With transition-state theory on HSE06-D3(BJ)//r2SCAN+rVV10, we obtain for the reaction Mo(CO)5* + H2 → Mo(CO)4(H2)* + CO on amorphous HfO2 with 6.7 OH per nm², carrying the product of Mo(CO)6 → Mo(CO)5* + CO (1.19 nm² cell, gas at 10 Pa) (remark: not checked against measurements; one patch of a glass that a learned potential made) an Ea for desorption of the gaseous product (Arrhenius, 250 °C) of 0.35 eV and a log10 of the desorption rate constant of the gaseous product in s⁻¹ at 250 °C of 11.1.
Calculations on the reaction C4H9S* + H2 → Et2S + H* at a full inhibitor layer of diethyl sulfide (bound by Et2S → C4H9S* + ½ H2; 2.7 per nm²) on clean (111) surface of copper (1.48 nm² surface unit cell, gas-phase pressure of 10 Pa) with transition-state theory on r2SCAN+rVV10 (remark: this method missed its lab check on layers' densities and losses; other bonds change too) yield an Ea for desorption of the gaseous product (Arrhenius, 250 °C) of 0.76 eV, a lg(A/s⁻¹), desorption of the gaseous product, T = 250 °C of 17.6 and a log10 of the desorption rate constant of the gaseous product in s⁻¹ at 250 °C of 10.3.
Calculations on the reaction CH3O3S* + H2O → MeSO3H + OH* at a full inhibitor layer of methanesulfonic acid (bound by MeSO3H → CH3SO3* + ½ H2; 5.7 per nm²) on clean (0001) surface of ruthenium (1.57 nm² surface unit cell, gas-phase pressure of 10 Pa) with transition-state theory on rev-vdW-DF2//r2SCAN+rVV10 (remark: r2SCAN+rVV10 missed its lab check on layers' densities and losses; the reference surface relaxed to a lower form) yield an Ea for desorption of the gaseous product (Arrhenius, 250 °C) of 0.99 eV and a log10 of the desorption rate constant of the gaseous product in s⁻¹ at 250 °C of 7.1.
Calculations on the reaction Mo(cht)(CO)3 → Mo(cht)(CO)2* + CO* (and then CO leaves to the gas; Mo(cht)(CO)3 = tricarbonyl(cycloheptatriene)molybdenum) at a full inhibitor layer of bis(dimethylamino)dimethylsilane (bound by SiMe2(NMe2)2 → SiC4H12N* + C2H6N*; 1.1 per nm²), less one molecule per cell, on bare TiN(100) (1.78 nm² cell, gas at 10 Pa) with transition-state theory on rev-vdW-DF2//r2SCAN+rVV10 (remark: not checked against measurements; with estimated vibrations) yield an Ea for desorption of the gaseous product (Arrhenius, 250 °C) of 0.91 eV and a log10 of the desorption rate constant of the gaseous product in s⁻¹ at 250 °C of 7.0.
Calculations on the reaction Mo(PhEt)(PhEt·H)* + H2 → MoH(PhEt)* + PhEt·H2 on amorphous TiO2 at 4.1 OH·nm⁻² bearing the O-Mo(PhEt)(PhEt·H)* species left when Mo(PhEt)2 reacts with O-H* and the H goes onto one ethylbenzene ring (1.46 nm² surface unit cell, gas-phase pressure of 10 Pa) with transition-state theory on HSE06-D3(BJ)//r2SCAN+rVV10 (remark: not checked against measurements; one patch of a glass that a learned potential made; other bonds change too; the precursor's own reaction is doubtful) yield an Ea for desorption of the gaseous product (Arrhenius, 250 °C) of 0.89 eV and a log10 of the desorption rate constant of the gaseous product in s⁻¹ at 250 °C of 10.5.
With transition-state theory on ωB97M-V//r2SCAN+rVV10, we obtain for the reaction [C7H17NO2Si]H* + Ru(EtCp)2 → [C7H17NO2Si]Ru(EtCp)* + EtCpH (Ru(EtCp)2 = bis(ethylcyclopentadienyl)ruthenium) at a full inhibitor layer of (3-aminopropyl)triethoxysilane (bound by APTES + H* → SiC7H18NO2* + C2H6O; 1.4 per nm²) on amorphous SiO2 with 4.1 OH per nm² (1.45 nm² cell, gas at 10 Pa) (remark: not checked against measurements; one patch of a glass that a learned potential made; the separated products may be too high; the slab has a lower form; with estimated vibrations) an Ea for desorption of the gaseous product (Arrhenius, 250 °C) of 0.82 eV and a log10 of the desorption rate constant of the gaseous product in s⁻¹ at 250 °C of 12.6.
With transition-state theory on HSE06-D3(BJ)//r2SCAN+rVV10, we obtain for the reaction MoOCl(μ-O)* + H2 → MoHO(μ-O)* + HCl on Si(100)-(2×1), with one H on each dimer atom, carrying the product of Si-H* + MoO2Cl2 → Si-MoO2Cl* + HCl (with one of its O inserted into a bond of the surface) (1.18 nm² cell, gas at 10 Pa) (remark: not checked against measurements; the precursor's own reaction is doubtful) an Ea for desorption of the gaseous product (Arrhenius, 250 °C) of 0.46 eV and a log10 of the desorption rate constant of the gaseous product in s⁻¹ at 250 °C of 11.8.
Calculations on the reaction C4H7O2* + H2O → nPrCOOH + OH* at a full inhibitor layer of butanoic acid (bound by nPrCOOH + NH2* → C4H7O2* + NH3; 4.3 per nm²) on non-crystalline Si3N4 with 4.3 surface NH2 and 4.3 surface NH per square nanometer (1.16 nm² surface unit cell, gas-phase pressure of 10 Pa) with transition-state theory on optB88-vdW//r2SCAN+rVV10 (remark: r2SCAN+rVV10 missed its lab check on layers' densities and losses; its edge-sharing tetrahedra may be unusually reactive; one patch of a glass that a learned potential made; the slab has a lower form; with estimated vibrations) yield an Ea for desorption of the gaseous product (Arrhenius, 250 °C) of 0.66 eV and a log10 of the desorption rate constant of the gaseous product in s⁻¹ at 250 °C of 11.3.
With transition-state theory on HSE06-D3(BJ)//r2SCAN+rVV10, we obtain for the reaction O-H* + RuCp2 → O-Ru(C5H5)* + CpH (RuCp2 = bis(cyclopentadienyl)ruthenium) on 4H-SiC(0001) with each outermost Si atom capped by a single OH (0.98 nm² surface unit cell, gas-phase pressure of 10 Pa) (remark: not checked against measurements; on the hexagonally stacked one of this polytype's two terraces) an Ea for desorption of the gaseous product (Arrhenius, 250 °C) of 0.30 eV and a log10 of the desorption rate constant of the gaseous product in s⁻¹ at 250 °C of 12.6.
Calculations on the reaction O-H* + Hf(NEtMe)4 → O-Hf(NEtMe)3* + HNEtMe (Hf(NEtMe)4 = tetrakis(ethylmethylamido)hafnium) on amorphous InGaZnO4 with 6.9×10¹⁴ OH/cm² (2.33 nm² surface unit cell, gas-phase pressure of 10 Pa) with transition-state theory on optB88-vdW//r2SCAN+rVV10 (remark: not checked against measurements; one patch of a glass that a learned potential made; other bonds change too; the slab has a lower form) yield an Ea for desorption of the gaseous product (Arrhenius, 250 °C) of 0.99 eV and a log10 of the desorption rate constant of the gaseous product in s⁻¹ at 250 °C of 8.7.
Calculations on the reaction [C4H9S]* + MoCl5 → Cl* + [C4H9S]MoCl4 at a full inhibitor layer of butanethiol (bound by BuSH → C4H9S* + ½ H2; 5.0 per nm²) on Mo(110), with half a layer of O in threefold hollows (2×1) (1.82 nm² cell, gas at 10 Pa) with transition-state theory on r2SCAN+rVV10 (remark: not checked against measurements; each molecule is taken to wait as the bound ion; the separated products may be too high; with estimated vibrations) yield an Ea for desorption of the gaseous product (Arrhenius, 400 °C) of 1.53 eV, a lg(A/s⁻¹), desorption of the gaseous product, T = 400 °C of 19.6 and a log10 of the desorption rate constant of the gaseous product in s⁻¹ at 400 °C of 8.1.
With transition-state theory on optB88-vdW//r2SCAN+rVV10, we obtain for the reaction O-H* + MoO2Cl2 → O-MoO2Cl* + HCl at a full inhibitor layer of pyridine (bound by pyridine → C5H4N* + H*; 2.0 per nm²), less one molecule per cell, on native oxide of molybdenum, modeled as amorphous MoO3 with 4.1 OH per nm² (1.46 nm² surface unit cell, gas-phase pressure of 10 Pa) (remark: not checked against measurements; a structure isn't fully relaxed; one patch of a glass that a learned potential made; with estimated vibrations) an Ea for desorption of the gaseous product (Arrhenius, 400 °C) of 0.56 eV and a log10 of the desorption rate constant of the gaseous product in s⁻¹ at 400 °C of 12.6.
With transition-state theory on r2SCAN+rVV10, we obtain for the reaction C9H13O3Si* + H2O → SiPh(OMe)3 + OH* at a full inhibitor layer of trimethoxy(phenyl)silane (bound by SiPh(OMe)3 → SiC9H13O3* + ½ H2; 1.3 per nm²) on clean (110) surface of tungsten (1.48 nm² surface unit cell, gas-phase pressure of 10 Pa) (remark: this method missed its lab check on layers' densities and losses; some of the layer's molecules broke further as it was packed) an Ea for desorption of the gaseous product (Arrhenius, 250 °C) of 3.73 eV, a lg(A/s⁻¹), desorption of the gaseous product, T = 250 °C of 22.4 and a log10 of the desorption rate constant of the gaseous product in s⁻¹ at 250 °C of -13.5.
With transition-state theory on rev-vdW-DF2//r2SCAN+rVV10, we obtain for the reaction [C2H5S2]* + MoCl5 → Cl* + [C2H5S2]MoCl4 at a full inhibitor layer of 1,2-ethanedithiol (bound by ethanedithiol + OH* → C2H5S2* + H2O; 2.7 per nm²) on amorphous Al2O3 with 7.2×10¹⁴ OH/cm² (1.11 nm² surface unit cell, gas-phase pressure of 10 Pa) (remark: not checked against measurements; one patch of a glass that a learned potential made; the separated products may be too high; the slab has a lower form; with estimated vibrations) an Ea for desorption of the gaseous product (Arrhenius, 400 °C) of 0.92 eV and a log10 of the desorption rate constant of the gaseous product in s⁻¹ at 400 °C of 13.0.
With transition-state theory on r2SCAN+rVV10, we obtain for the reaction O-H* + Ru(EtCp)2 → O-Ru(EtCp)* + EtCpH (Ru(EtCp)2 = bis(ethylcyclopentadienyl)ruthenium) on hydroxylated (0001) surface of hexagonal La2O3 with 10.0 OH groups per nm² (1.20 nm² surface unit cell, gas-phase pressure of 10 Pa) (remark: not checked against measurements; the slab has a lower form; the surface has many forms, and lower ones may exist) an Ea for desorption of the gaseous product (Arrhenius, 250 °C) of 0.75 eV, a lg(A/s⁻¹), desorption of the gaseous product, T = 250 °C of 19.1 and a log10 of the desorption rate constant of the gaseous product in s⁻¹ at 250 °C of 11.8.
With transition-state theory on HSE06-D3(BJ)//r2SCAN+rVV10, we obtain for the reaction Ru(EtCp)* + H2 → RuH* + EtCpH on AlN(0001), with NH2 on three in four of the top Al atoms and NH3 on the rest, carrying the product of N-H* + Ru(EtCp)(dmpd) → N-Ru(EtCp)* + Hdmpd (1.00 nm² surface unit cell, gas-phase pressure of 10 Pa) (remark: not checked against measurements; a structure isn't fully relaxed; the polar slab has an unscreened field; the precursor's own reaction is doubtful) an Ea for desorption of the gaseous product (Arrhenius, 250 °C) of 1.86 eV and a log10 of the desorption rate constant of the gaseous product in s⁻¹ at 250 °C of 0.6.